1. SrPdPtGe2 (I-4m2): r2SCAN L* value 73, colour parameter a* 4, b* value 13, C* value in CIELAB color space 14